DFT results

pristine rutile GeO2(110), reaction Ge(acac)3* + Hacac(g) → Ge(acac)4* + H* (on O) at a top Ge atom (originally bonded to 5 O), surface unit cell of 1.43 nm² by RPBE//r2SCAN+rVV10 (remark: not checked against measurements; crowded by its periodic images; sensitive to the slab's thickness) → reaction energy of the ligand's uptake 1.90 eV
α-cristobalite SiO2(101) surface with 4.9 single silanol groups per nm², band of the O-H stretch of weakly hydrogen-bonded OH bonded to Si (one mode per cell) at the reacting site before the step O-SiMe3* + SiH2Cl2 → O-SiH2Cl* + SiMe3Cl (earlier: SiMe3(NMe2) binds at O-H and loses NMe2 as HNMe2), 1.6 nm² supercell by r2SCAN+rVV10 → average interatomic distance in the bonds that stretch 0.968 Å, bond-projected interatomic force constant in Cartesian coordinates 47.1 eV/Å², length of the H···O hydrogen bond 2.30 Å
cubic Sc2O3 (Ia-3), F_O defect, total magnetic moment 0 μB for q = +1 and 1 μB for q = 0 by HISS (remark: such values missed their lab check) → Franck-Condon photoionization energy for electron release from charge 0 2.08 eV, Eem^vert (h⁺ capture, initial q = 0) 4.57 eV
Zn_3 adsorbed on pristine rutile TiO2(110), putative global minimum, unreacted with the surface by r2SCAN+rVV10 (remark: this method missed its lab check; depends on the slab's thickness; the flat form isn't level) → per-atom dissociation energy of the supported cluster into isolated adatoms 0.72 eV, energy cost of splitting off one atom as an isolated adatom 1.14 eV, per-atom energy with the bulk metal as zero 0.58 eV, per-atom atomisation energy of the adsorbed cluster into gas-phase atoms, leaving the clean slab 1.11 eV
cyclo[C(CH2CH2)CHCHCHCH](ads) + O(ads) → cyclo[C(CH2CH)CHCHCHCH](ads) + OH(ads) on Ir(100) by harmonic transition-state theory on rev-vdW-DF2 (remark: this method missed its lab check on barriers; a lower minimum lies just before the saddle) → log10 of the forward rate coefficient in s⁻¹ per surface site at 200 °C, for unit coverages of the reactants 7.4, log10 of the forward rate coefficient in s⁻¹ per surface site at 300 °C, for unit coverages of the reactants 8.3, log10 of the forward rate coefficient in s⁻¹ per surface site at 400 °C, for unit coverages of the reactants 8.9
5-atom Fe cluster on the bare NiAl(110) surface, putative global minimum, unreacted with the surface by r2SCAN+rVV10 (remark: this method missed its lab check) → per-atom dissociation energy of the supported cluster into isolated adatoms 0.30 eV, energy cost of splitting off one atom as an isolated adatom 0.57 eV, per-atom energy with the bulk metal as zero 1.04 eV, per-atom atomisation energy of the adsorbed cluster into gas-phase atoms, leaving the clean slab 3.85 eV, E_frag (3 + 2 atoms, fragments adsorbed) 0.84 eV
ZrO2, polar orthorhombic phase (Pca21), (101) film, biaxial strain ε = -2%, uniform switching, oxygen passing through the cation planes via the Pbcm structure by LDA (remark: not checked against measurements) → activation barrier for ferroelectric switching 108.2 meV per formula unit, c-axis spontaneous polarization, half the polarization change on switching 64.0 μC cm⁻²
the reaction AlI3* → AlI2* + I* on Al/Co-terminated CoAl(110) precovered with 3.3 I per nm², 0.91 nm² cell by rev-vdW-DF2 → breaking Al-I bond distance at the TS 3.74 Å, imaginary frequency of the transition state (magnitude, rigid slab) 20 cm^-1, q_ads(TS), net Bader charge 0.04 e, E_ZPE(TS) − E_ZPE(IS) -0.01 eV
clean Co(0001) surface, surface Co atom (bonded to 9 Co, and to W of the adsorbate; level with the adsorbate-free surface's top heavy atom; one of 2 alike) beside the adsorbed product of the step W(CO)5* → W(CO)4* + CO* (earlier: W(CO)6 dissociates at its bond to CO), at a coverage of 1.19/nm² by r2SCAN ΔSCF on r2SCAN+rVV10 geometries (remark: its lab check passed, but had no case like this; the product may have lower forms; about the mean of a spin-split line) → XPS chemical shift of Co 2p3/2 from the substrate component 0.04 eV, initial-state contribution to the Co 2p3/2 core-level shift relative to the substrate peak 0.02 eV, screening component of the substrate-referenced cobalt 2p3/2 binding-energy shift 0.02 eV
gas-phase dissociative ionization e⁻ + RhCp(NCMe) → RhCp + MeCN⁺ + 2 e⁻, NCMe: acetonitrile by PBE0-D3(BJ)//ωB97X-D3(BJ) (remark: not checked against measurements) → Eth (thermochemical, 0 K) 13.37 eV
4H-SiC (P63mc), Ni_Si defect, 4H polytype, hexagonal silicon site, q = -1, 3 unpaired spins by r2SCAN + T-matrix (remark: not checked against measurements; the defect's scattering is probably a little low; a charged defect's resonance can depend on the cell's size; leaves out scattering by the defect's spin or reorientation) → frequency of the lowest phonon-scattering resonance, sharp or broad, determined from scattering phase shifts 6.2 THz
SiHCl3* → SiHCl2* + Cl* step on Si-terminated CoSi2(111) at a CH2CHCH2 precoverage of 6.3 nm⁻², 1.12 nm² surface supercell by harmonic transition-state theory on r2SCAN+rVV10//rev-vdW-DF2 (remark: the same calculation in rev-vdW-DF2 missed its lab check on clean surfaces' barriers; the surface itself rearranges; the search may have missed a lower arrangement of the layer; the barrier may be too low, as DFT didn't follow the whole path) → log10(kf/s⁻¹) at 200 °C -27.5, log10(kf/s⁻¹) at 300 °C -20.5, log10(kf/s⁻¹) at 400 °C -15.6, log10 of the reactive sticking coefficient at 300 °C, neglecting site blocking by the layer -33.0
lattice diffusion of Sc in Ru by GGA-PBEsol (remark: the same calculation in r2SCAN missed its lab check) → diffusion barrier of the Sc_RuV_Ru pair 2.40 eV
bare (-111) surface of monoclinic HfO2, F atom (bonded to Xe) of intact adsorbed XeF2, at a coverage of 0.76/nm² by PBEsol ΔSCF on r2SCAN+rVV10 geometries (remark: not checked against measurements; at best metastable, as a reacted form is lower; less sure, as electrons probably drifted into a level that the hole pulls down) → F 1s core-electron binding energy shift (ΔCEBE) relative to F bound to Xe in an isolated XeF2 molecule -0.95 eV
Si(100)-(2×1), with one F on each dimer atom, one impact of a neutral 50 eV Ar atom, incident at 75° from the normal, on a line that passes 1.24 Å from F 1.5 Å above the top and 0.74 Å from F 1.5 Å above the top, slab at 0 K by r2SCAN molecular dynamics (remark: not checked against measurements; one trajectory, not a mean) → kinetic energy of the reflected argon atom 42.52 eV, reflected Ar energy as a percentage of its incident energy 85.0 %, final polar angle of the scattered Ar atom relative to the surface normal 78 deg, angular deflection of the scattered argon from its initial direction 27 deg
Cl_1 on clean MgO(100) by HSE06//r2SCAN+rVV10 (remark: the same calculation in r2SCAN+rVV10 missed its lab check on barriers) → lowest hopping diffusion barrier 0.520 eV
rearranged form of amorphous Al2O3 with F, then modified (O replaced by 2 F: 0.9 per nm²), recoil ejection of AlF from the surface, kick along the outward normal to the group AlF as a whole with ligands that it shared with its neighbours, which has 3 Al-O, 1 Al-F and 1 F-Al bonds to the surface and whose Al lies 3.95 Å below the highest atom, 1.11 nm² cell at 0 K, one trajectory after a recoil of 27.5 eV by r2SCAN molecular dynamics (remark: a learned potential made the glass) → force on the AlF group directed back towards the surface at 5.09 fs 9.10 eV/Å, force on the AlF group directed back towards the surface at 10.61 fs 12.69 eV/Å, force on the AlF group directed back towards the surface at 16.87 fs 12.09 eV/Å, force on the AlF group directed back towards the surface at 23.86 fs 6.38 eV/Å, force on the AlF group directed back towards the surface at 33.2 fs 2.90 eV/Å, force on the AlF group directed back towards the surface at 43.93 fs 2.11 eV/Å
protolytic elimination of HCl from Hf(NH2)3Cl + NH3 to form Hf(NH2)4 in the gas phase by collision-limit rate theory on ωB97M-V//ωB97X-D3(BJ) (remark: this method missed its lab check on rates; no saddle was found, and the real rate may be far lower) → upper bound on log10 k_HPL at 100 °C (k in cm³/molecule/s) -24.3, upper bound on log10 k_HPL at 200 °C (k in cm³/molecule/s) -21.1, upper bound on log10 k_HPL at 300 °C (k in cm³/molecule/s) -18.9, upper bound on log10 k_HPL at 400 °C (k in cm³/molecule/s) -17.3
In-Ga-Zn oxide (amorphous, 2:1:2 metal atomic ratio), O atom (bonded to 3 In and 1 Ga at 1.89 to 2.35 Å), quenched structure 5, no defects by r²SCAN (remark: such values missed their lab check; a learned potential made the glass) → ¹⁷O quadrupolar coupling constant C_Q 2.96 MHz, ηQ 0.52
In-Ga-Zn oxide (amorphous, 3:1:2 metal atomic ratio), O atom (bonded to 1 Ga and 3 Zn; 3.72 Å from the defect) at an O vacancy holding one H (charge -1; as H on metal; the missing O was bonded to 3 In; nearest metals In at 1.9 Å, In at 2.2 Å, In at 2.2 Å, Zn at 3.5 Å and Zn at 3.5 Å) by HSE06 on r2SCAN geometries (remark: such values missed their lab check; a learned potential made the glass; it may ionize in a larger cell; metals trap two of the electrons, and in HSE06 such forms are almost never as stable as charge +1; includes a lasting rearrangement of the glass) → ¹⁷O quadrupolar coupling constant C_Q 4.00 MHz
Ta2C (P-3m1), F migration by the interstitial mechanism by r2SCAN+rVV10 on rescaled r2SCAN geometries (remark: not checked against measurements) → classical energy barrier to three-dimensional migration (no ZPE) 5.32 eV, 3D diffusion barrier with r2SCAN zero-point correction 5.31 eV
bare Au(111) surface, ordered monolayer of the sulfonic acid C6H6O3S (R-SO3H → RSO3* + ½ H2, R = phenyl), surface density 4.58 molecules per nm², 2 in each cell by optB88-vdW on rev-vdW-DF2 geometries (remark: not checked against measurements; noisy by about 0.05 eV; without the herringbone reconstruction) → work function of the unfunctionalized surface 5.50 eV
Ta (Im-3m), randomly placed In atoms on Ta sites, 12.0 defects per 100 lattice sites by GGA-PBEsol → typical nearest-neighbour In–In separation 3.20 Å, typical nearest-neighbor distance from In to Ta 2.88 Å, typical nearest-neighbour Ta–Ta separation 2.78 Å
t-phase Hf0.5Zr0.5O2 (P42/nmc) doped with 3.12% Sc (cation-site basis) and 1.56% H (anion-site basis), fully relaxed Zr16Hf15ScO63H supercell, one special quasi-random structure by GGA-PBEsol (remark: not checked against measurements) → shortest edge length of the pseudo-cubic unit cell 5.055 Å, intermediate axis length of the pseudocubic unit cell 5.055 Å, largest of the three pseudocubic cell lengths 5.165 Å
bare Ni(111) surface, ordered monolayer of the phosphonic acid C6H7O3P (R-PO(OH)2 → RPO3H* + ½ H2, R = phenyl), surface density 3.85 molecules per nm², 2 in each cell by BEEF-vdW on rev-vdW-DF2 geometries (remark: not checked against measurements) → ΔE_rxn per molecule (vs uncoated surface + gas, negative if favourable) -1.29 eV, work function of the unfunctionalized surface 5.28 eV
a-Ta2O5 with OH coverage of 4.7 nm⁻², C atom (in C9H17N2Zr; bonded to H, 2 C and Zr; one of 5 alike) of the adsorbed product of the step O-H* + ZrCp(NMe2)3 → O-Zr(C5H5)(NMe2)2* + HNMe2, at a coverage of 0.79/nm² by r2SCAN+rVV10 (remark: one small patch, and a learned potential made the glass; the surface is metastable, as it has a lower form; the product may have lower forms) → C-H bond distance 1.08 Å, minimum bond distance r_min(C–C) 1.41 Å, maximum bond distance r_max(C–C) 1.42 Å, C-Zr bond distance 2.54 Å, perpendicular height above the outermost heavy atom of the adsorbate-free substrate 2.0 Å
In-Ga-Zn oxide (amorphous, 1:3:2 metal atomic ratio), O atom (bonded to 1 In and 2 Ga; 2.91 Å from the defect) at interstitial H (charge -1; as H on metal; nearest metals Zn at 1.8 Å, In at 2.0 Å, Zn at 2.0 Å, Ga at 3.1 Å and Zn at 3.6 Å) by r²SCAN (remark: such values missed their lab check; a learned potential made the glass; usually not the lowest form at this charge; includes a lasting rearrangement of the glass) → ¹⁷O quadrupolar coupling constant C_Q 5.30 MHz, ηQ 0.45
a shorted capacitor of polar (Pca21) Hf0.5Zr0.5O2 (001) between Mo(110) electrodes, 8 cation planes thick, ordered alloy, bcc Mo strained to fit the film, abrupt single-domain model, polarization counted from cubic fluorite, with Pt in place of the metal of the electrode's first plane at its top interface, polarized away from the top interface by PBEsol on r2SCAN+rVV10 geometries (remark: not checked against measurements; an electrode reconstructed) → top-interface electron Schottky barrier shift with respect to the unmodified interface 0.61 eV
bare Cu(111), O atom (bonded to C; O-C 1.16 Å; one of 3 alike) of intact adsorbed Ni(CO)4, coverage 1.14 per nm² by r2SCAN on r2SCAN+rVV10 geometries → ground-state Bader charge of O -1.13 e, Q_Bader of O (final state, incl. core-hole charge) -0.76 e, Bader electrons gained by the adsorbate upon core-hole creation (overestimates the charge transfer) 0.98
the reaction (CH3)2NNH2* → CH3N(CH2)NH2* + H* on Mo(110) precovered with 1.7 PhEt per nm², 1.75 nm² cell, PhEt: ethylbenzene by harmonic transition-state theory on rev-vdW-DF2 (remark: this method missed its lab check on clean surfaces' barriers; the search may have missed a lower arrangement of the layer; any barrier to entering the layer is left out; may be too fast, as any rise to the separated fragments isn't counted) → log10 of the reactive sticking coefficient at 300 °C, neglecting site blocking by the layer 0.0
ordered Hf0.5Zr0.5O2 (Pc), Ti_Hf–Y_Zr center, polar orthorhombic phase, Hf and Zr in alternate (001) planes, charge 0, spin 1/2, about C1 symmetry, nucleus: Zr with 7 O at 1.98 to 2.29 Å, 3.15 Å from the atom with the most spin by HSE (remark: hardly checked against measurements for such a metal; a lower, rearranged state exists; the isotropic part lacks core polarization) → b(⁹¹Zr) (axial hf coupling, A∥ = a + 2b) -0.24 MHz
amorphous AlF3 model, ligand transfer F* + Al(CH3)3 → CH3* + AlF(CH3)2, which hands CH3 to a top Al atom (originally bonded to 5 F), surface unit cell of 1.39 nm² by HSE06-D3(BJ)//r2SCAN+rVV10 (remark: r2SCAN+rVV10 missed its lab check on barriers; a higher saddle may lie on the way; a more strongly bound state lies off this path; one site of one small amorphous model) → effective activation energy Ea,eff (largest uphill climb from any state to a later one, desorption included) 1.24 eV